Calculated properties

Task: estimate the DFT-LDA result for As₂O₇Zn₂ in P-1, No. 2.
Answer: theoretical band gap 2.2 eV